Calculated properties

amorphous Ga-Zn oxide (Ga:Zn = 1:1), O atom (bonded to 2 Ga and 2 Zn; 2.85 Å from the defect) at interstitial H (charge -1; as a hydroxyl; nearest metals Zn at 2.3 Å, Zn at 2.5 Å, Zn at 2.6 Å, Zn at 2.6 Å and Ga at 2.8 Å) / DFT-r2SCAN (remark: not checked against measurements; a learned potential made the glass; metals trap two of the electrons; without the cell's charged background, about 0.2 eV higher per unit of positive charge; with the core hole its sign may differ) / initial-state ΔBE(O 1s) vs. the O mean in the defect-free film: 0.46 eV / O 1s binding energy shift in the initial-state approximation, relative to the same atom without the defect: 0.01 eV
SiF3N(CH3)2 adsorbed on Si-terminated ZrSi2(021) (c < a < b) / detailed balance with unit sticking on rev-vdW-DF2 (remark: this method missed its lab check on binding energies) / log10 of the thermal desorption rate constant k_des in s⁻¹ at 200 °C: 12.0 / log10 of the thermal desorption rate constant k_des in s⁻¹ at 300 °C: 12.7 / log10 of the thermal desorption rate constant k_des in s⁻¹ at 400 °C: 13.2
the reaction H2* → 2 H* on Si-terminated tetragonal WSi2(112) precovered with 9.6 N per nm², 1.24 nm² cell / r²SCAN+rVV10//rev-vdW-DF2 (remark: the same calculation in rev-vdW-DF2 missed its lab check on clean surfaces' barriers; the surface itself rearranges; the layer has a lower arrangement that the search missed; counts from the reactant's rearranged layer; the top may be too high, as its layer is in a higher form than the reactant's; may include a further rebuilding of the surface) / E_a,rev (from separately adsorbed products): 3.91 eV
transition state for the gas-phase protolysis reaction Nb(OH)2Cl3 + H2O → Nb(OH)3Cl2 + HCl, reaction path with spin multiplicity 1 / ωB97X-D3(BJ) / distance between the Nb and Cl atoms of the bond being broken: 2.88 Å / Mayer bond order of the breaking Nb–Cl bond: 0.40 / distance between the H and O atoms of the bond being broken: 1.45 Å / Mayer bond order of the breaking H–O bond: 0.22 / bond-forming Nb···O distance: 2.04 Å / Mayer bond order of the forming Nb-O bond: 0.74
CH3NCH2 adsorbed on Pt(111) / detailed balance with unit sticking on rev-vdW-DF2 (remark: this method missed its lab check on binding energies) / log10 of the thermal desorption rate constant k_des in s⁻¹ at 200 °C: 1.8 / log10 of the thermal desorption rate constant k_des in s⁻¹ at 300 °C: 4.7 / log10 of the thermal desorption rate constant k_des in s⁻¹ at 400 °C: 6.7
Ir [Fm-3m], randomly placed Mo atoms on Ir sites, 5.8 per 100 lattice sites, atoms at rest, averaged over directions / PBEsol + Kubo-Greenwood (remark: spin-orbit coupling, which is left out, would probably raise it) / electrical resistivity in the T → 0 limit: 10.5 μΩ-cm / concentration-normalised residual resistivity of the defects: 1.8 μΩ cm per % of sites
sphalerite zinc selenide, nearest-neighbor In_Zn–V_Se pair, charge -1, atom: In with 3 Zn at 2.73 to 3.24 Å and 3 Se at 2.79 to 3.05 Å, part of the defect / r²SCAN ΔSCF (remark: such values missed their lab check, which had only other elements) / ΔE_B(In 3d) relative to In_Zn (q = +1): -1.45 eV / initial-state contribution to the In 3d core-level shift relative to substitutional In on the Zn site in charge state +1: -1.35 eV / core-hole screening contribution to the In 3d binding-energy shift with respect to substitutional In_Zn with charge +1: -0.10 eV
the reaction SiH(CH3)3* → Si(CH3)3* + H* on Mo(110) precovered with 8.0 Cl per nm², 1.12 nm² cell / harmonic transition-state theory on RPBE//rev-vdW-DF2 (remark: the layer rearranges into a higher form than its reference, and a lower one may exist; may be too fast, as any rise to the separated fragments isn't counted) / log10(s_r) at 300 °C, with s_r the reactive sticking coefficient without blocking by the layer: -21.1
hafnium silicate [I4_1/amd], nearest-neighbor Ti_Hf–Y_Hf pair, charge 0, spin 1/2, about C1 symmetry, nucleus: Y with 8 O at 2.20 to 2.43 Å, part of the defect, 2.33 Å from the atom with the most spin / PBEsol on HSE06 geometries (remark: the isotropic part lacks core polarization) / isotropic HFCC of ⁸⁹Y: 1.21 MHz / ⁸⁹Y dipolar hyperfine coupling constant T (A∥ = A_iso + 2T): -0.58 MHz
the gas-phase silylation NbBr5 + Si2Cl6 → Nb(SiCl3)Br4 + SiBrCl3 / transition-state theory with Eckart tunneling on PBE0-D3(BJ)//ωB97X-D3(BJ) (remark: not checked against measurements) / log10 rate constant (cm3 molecule-1 s-1, 100 °C, high-P limit): -39.7 / log10 rate constant (cm3 molecule-1 s-1, 200 °C, high-P limit): -34.7 / log10 rate constant (cm3 molecule-1 s-1, 300 °C, high-P limit): -31.5 / log10 rate constant (cm3 molecule-1 s-1, 400 °C, high-P limit): -29.1
the first transition state in the aqueous cleavage of the Si-Si bond of SiF3-Si(GeH3)3 (a cluster model of SiGe) by water, 3 further explicit waters, in pure water, associative path; at this point: Si-O forms and H transfer / B3LYP-D4/C-PCM / length of the Si–Si bond to the leaving group: 2.343 Å / imaginary frequency (absolute value): 208 1/cm / d(Si–O) of the forming bond: 2.248 Å / entering group–reaction centre–leaving group angle: 178 °
PF3(ads) on the mixed Mo–Si termination of tetragonal MoSi2(110) / detailed balance with unit sticking on optB88-vdW//rev-vdW-DF2 (remark: the same calculation in rev-vdW-DF2 missed its lab check on binding energies) / log10 of the thermal desorption rate constant k_des in s⁻¹ at 200 °C: -1.1 / log10 of the thermal desorption rate constant k_des in s⁻¹ at 300 °C: 1.9 / log10 of the thermal desorption rate constant k_des in s⁻¹ at 400 °C: 4.0
the gas-phase dissociative ionization e⁻ + PCl2(OtBu) → PCl2 + OtBu⁺ (rearranged) + 2 e⁻ / CCSD(T)//ωB97X-D3(BJ) (remark: not checked against measurements) / thermochemical threshold at 0 K: 9.68 eV
bare anatase TiO2(001), etch step CCl4(g) → CCl3 (near the surface, with no covalent bond to it) + Cl (on 1 Ti), with the surface's Ti-O and Ti-O parted, where the CCl3 is held as a cation (CCl4 breaking its C-Cl bond), 1.28 nm² cell / HSE06-D3(BJ)//r²SCAN+rVV10 (remark: not checked against measurements; the saddle may be that of another motion; the surface is metastable, as it has a lower form) / activation barrier relative to the adsorbed state: 0.84 eV / relative energy of the transition state, with the separated reactants as zero: 0.15 eV / activation energy of the reverse reaction: 0.30 eV / effective activation energy E_a,eff (largest uphill climb from any state to a later one): 0.84 eV
the aqueous conversion of [TaO(H2SiO4)(OH)3(H2O)]²⁻ (octahedral, singlet, ligand bound by 1 O, protonated at O ×2) to [TaO(H3SiO4)(OH)4]²⁻ (octahedral, singlet, ligand bound by 1 O, protonated at O ×3), balanced by liquid water; ligand, in any protonation state: silicate / ωB97M-V/SMD//B3LYP-D4 with 12 explicit outer waters and a learned potential's vibrations (remark: not checked against measurements; unsure by about 10 kJ/mol) / Gibbs energy change under standard-state conditions at 25 °C: 10.0 kJ mol⁻¹
bare Ta(110), band of the bend of CH bonded to two C and Ru (the 6th highest in wavenumber of 6 such; 3 modes per cell) at the reacting site after the step RuCp2 → Ru(C5H5)* + C5H5*, 1.2 nm² cell / DFT-PBEsol (remark: not checked against measurements; the product may have lower forms) / surface-normal component of the infrared intensity per cell: 55 km/mol
MgO [Fm-3m], B on Mg's site next to Ga on Mg's site, charge +2, Cs symmetry, local vibrational mode: the 2nd highest of 4 / PBEsol at r²SCAN's lattice (remark: its lab check passed, but had no case like this) / wave number within the harmonic approximation: 1133 1/cm
clean W(110), F atom (bonded to W of the surface) of reacted hexafluorobutadiene (split into 3 × F (on W) and C4F3 (on W)), 0.88 nm⁻² coverage / r²SCAN ΔSCF on r²SCAN+rVV10 geometries (remark: not checked against measurements; other products may be lower) / ΔE_B(F 1s) + Φ(adsorbate-free surface), relative to gaseous C4F6 F bonded to C at 1.31 Å: -6.14 eV / initial-state part of the F 1s shift (relative to F bonded to C in gaseous C4F6, F-C 1.31 Å, after adding the adsorbate-free surface's work function): -2.21 eV / final-state (screening) part of the F 1s shift (relative to F bonded to C in gaseous C4F6, F-C 1.31 Å, after adding the adsorbate-free surface's work function): -3.93 eV
wurtzite aluminum nitride [P6_3mc], nearest-neighbor Ca_Al–Zr_Al pair, spin-1/2 center with charge -1, near-Cs symmetry / r²SCAN on HSE06 geometries / combined contribution of all aluminum atoms to the net spin magnetisation: 0.18 electrons / combined contribution of all calcium atoms to the net spin magnetisation: 0.03 electrons / combined contribution of all nitrogen atoms to the net spin magnetisation: 0.27 electrons / combined contribution of all zirconium atoms to the net spin magnetisation: 0.51 electrons
clean Cu(111), C atom (in a molecule with no bond to the surface; bonded to H and 2 C; one of 2 alike) of intact adsorbed pyrrole, 1.14 nm⁻² coverage / r²SCAN+rVV10 / bond length d(C-H): 1.08 Å / shortest C–C bond: 1.39 Å / length of the longest carbon–carbon bond: 1.43 Å / height relative to the topmost heavy atom of the surface before adsorption: 2.5 Å
gaseous SiCl3(OCH2CF3), name: trichloro(2,2,2-trifluoroethoxy)silane / G0W0@ωB97X-D3(BJ)//ωB97X-D3(BJ) (remark: not checked against measurements) / vertical ionization energy from occupied level 25 (counted from the HOMO, degenerate levels as one): 38.5 eV / vertical ionization energy from occupied level 26 (counted from the HOMO, degenerate levels as one): 41.3 eV
zinc-blende GeSi, vanadium interstitial, an ordered alloy, charge 0, spin 1/2, about C3v symmetry, nucleus: Ge with 4 Si at 2.40 to 2.48 Å and 1 V at 2.78 Å, 2.78 Å from the atom with the most spin, mean of 3 alike / DFT-HSE06 (remark: the ground state is unsure; the isotropic part lacks core polarization) / ⁷³Ge A-tensor principal component with the smallest absolute value: 1.12 MHz / intermediate-magnitude principal value of the ⁷³Ge hyperfine tensor: 1.81 MHz / ⁷³Ge A-tensor eigenvalue of largest magnitude: -6.84 MHz
Pt on Ta's site in amorphous Ta50N32O18, mean over sites / DFT-r2SCAN (remark: not checked against measurements; a learned potential made the glass; other atoms move most in some hops; sites were chosen for an easy hop of the host's atom) / activation barrier for a jump into an adjacent vacant Ta site: 2.99 eV
a-InGaZnO (In:Ga:Zn = 5:1:6), Zn atom (bonded to 4 O; 3.26 Å from the defect) at interstitial H (charge +1; as a hydroxyl; nearest metals Ga at 2.6 Å, In at 2.7 Å, In at 2.8 Å, In at 2.9 Å and Zn at 3.3 Å) / LAK on r²SCAN geometries (remark: such values missed their lab check; a learned potential made the glass; the sign means little, as η is near 1) / ⁶⁷Zn quadrupolar coupling constant C_Q: 17.3 MHz